With HSE, we obtain for Y on the Al site of an amorphous Al2O3 film stacked between Mo(110) electrodes (interface 1, 2.7 Å from the electrode's outermost plane, site with 4 O neighbours, 8.9×10¹³ per cm²) (remark: one site in one model) a number of Bader electrons that the electrode gains from the defect of -0.31 and a Bader charge of the Y atom of 2.19 e.
With ωB97M-V/C-PCM//B3LYP-D4, we obtain for the aqueous cleavage of the In-O bond of In(OH)2(H2O)-OGa(OH)2(H2O) (a cluster model of an oxide of In, Ga, Zn or Sn, such as IGZO or ITO) by F⁻ (3 added explicit waters, c(etchant) = 1 mol/L, via initial addition of the new group to the metal) (remark: this method missed its lab check; includes the metal's uptake of water; the metal may hold too few waters; forms with a further bridge, which can be much lower, were left out) a Gibbs energy of the reactant complex relative to the separated reactants (25 °C) of -47.1 kJ/mol, a Gibbs energy of the first transition state relative to the separated reactants (In-F forms, 25 °C) of -20.2 kJ/mol, a Gibbs energy of the intermediate relative to the separated reactants (with the bond whole and a new group other than water on the metal, 25 °C) of -74.8 kJ/mol, a Gibbs energy of the second transition state relative to the separated reactants (In-O breaks, 25 °C) of -40.8 kJ/mol and a Gibbs energy of the product complex relative to the separated reactants (25 °C) of -40.7 kJ/mol.
With r2SCAN-D4//ωB97X-D3(BJ), we obtain for dissociative electron capture by gaseous HfCl3(O2CH) to form the HfCl3⁻ anion and neutral O2CH (remark: not checked against measurements) a thermochemical threshold energy at 0 K of 4.22 eV.
Calculations on the Cu_{Si} defect in zinc-blende Si0.5Ge0.5 (an ordered alloy, charge -2, spin 1/2, about Cs symmetry, nucleus: Si with 4 Ge at 2.41 Å, 2.41 Å from the atom with the most spin, mean of 2 alike) with HSE (remark: the isotropic part lacks core polarization) yield a principal ²⁹Si hyperfine value (smallest in size) of -10.5 MHz, a principal ²⁹Si hyperfine value (middle in size) of -11.8 MHz and a principal ²⁹Si hyperfine value (largest in size) of -20.9 MHz.